Computed values

- O interstitial in 2:1:3 (In:Ga:Zn) amorphous In-Ga-Zn oxide, at a site where it rests at charge 0 as a peroxide ion, with O bonded to In at 2.16 Å, In at 2.25 Å, In at 2.29 Å, and O bonded to Zn at 2.07 Å, Zn at 2.10 Å: DFT-HSE06 (remark: a learned potential made the glass; not checked against measurements, and a related check on crystals missed; a single hole may be bound too weakly; one site in one model; includes a lasting rearrangement of the glass; a lower form of another sort isn't counted) effective electron–electron correlation energy U -0.95 eV
- gas-phase dissociative electron attachment e⁻ + VCl3(SMe) → VCl2(SMe) + Cl⁻: ωB97M-V//ωB97X-D3(BJ) (remark: not checked against measurements) thermochemical threshold at 0 K -0.45 eV
- isolated Ne⁰–Hg⁰ atom pair, positive sign corresponds to δ+ on Hg, lowest electronic state obtained: scalar-relativistic r2SCAN electric dipole moment at an internuclear distance of 1.2 Å -5.73 D, electric dipole moment at an internuclear distance of 1.3 Å -5.66 D, electric dipole moment at an internuclear distance of 1.4 Å -5.03 D, electric dipole moment at an internuclear distance of 1.5 Å -4.33 D, electric dipole moment at an internuclear distance of 1.6 Å -3.71 D, electric dipole moment at an internuclear distance of 1.8 Å -2.67 D
- gas-phase protolysis Ir(C2H4)2Cp + CH3OH → Ir(C2H4)2(CH3O) + CpH: r2SCAN-D4//ωB97X-D3(BJ) (remark: the same calculation in ωB97M-V missed its lab check on activation energies; the saddle lies below the separated products) ΔH‡ (298 K, singlet path, vs. separated reactants) 86.8 kJ mol⁻¹